K3Cu3W2S7 in P21, temperature: 300, doping: 20 by r²SCAN → calculated band gap with spin-orbit coupling, negative for an overlap 0.06 eV
NaNbTe2 in P-6m2, temperature: 300, doping: 20 by r2SCAN's bands with HSE06's correction to the gap (with spin-orbit coupling) → calculated band gap with spin-orbit coupling, negative for an overlap 0.60 eV
SrSnTe2 in Pm, temperature: 300, doping: 20 by r2SCAN's bands with HSE06's correction to the gap (with spin-orbit coupling) → calculated band gap with spin-orbit coupling, negative for an overlap 0.77 eV
Cs2InRhTe2Se2 in R-3m, temperature: 300, doping: 20 by r2SCAN's bands with HSE06's correction to the gap (with spin-orbit coupling) → calculated band gap with spin-orbit coupling, negative for an overlap 0.75 eV
Mg2CdSb2 in Ibca, temperature: 300, doping: 20 by r2SCAN's bands with HSE06's correction to the gap (with spin-orbit coupling) → calculated band gap with spin-orbit coupling, negative for an overlap 0.77 eV